Q: What does r²SCAN+rVV10 give for BiInNb3 (P4mm) (remark: the magnetic order is undecided)?
A: The largest atomic moment is 0.22 μB, the magnetisation is 0.00 T, the size of the spin polarisation at Fermi level is 0.00 % and the lead of parallel spins over the best other order is -1 meV per magnetic atom.

Task: estimate the r2SCAN result for Se5Sr2Y2 (C2/m).
Answer: net magnetic moment 0.00 μB per atom

Task: estimate the r²SCAN+rVV10 result for Mn2VS4 (P2/m).
Answer: density 3.97 g/cm³, energy above competing phases 15 meV/atom, cohesive energy 4.53 eV/atom and states at Fermi level 0.16 per eV per atom

Task: estimate the G0W0 with spin-orbit coupling result for Na4SnTe4 (P-421c).
Answer: calculated band gap 2.18 eV

Task: estimate the r2SCAN result for SiTi4 (P4/nmm) (remark: the magnetic order is undecided).
Answer: largest atomic moment 0.89 μB, magnetisation 0.07 T, size of the spin polarisation at Fermi level 6 % and lead of parallel spins over the best other order -44 meV per magnetic atom

Task: estimate the r2SCAN result for AgAsAu2S4 (I-42m).
Answer: volume 22.3 Å³ per atom

Task: estimate the r²SCAN+U result for F5FeMn (C2/c).
Answer: formation energy -2.74 eV per atom

Q: What does HSE06 give for MgBe10C4N2 (R-3m)?
A: The calculated band gap is 2.39 eV.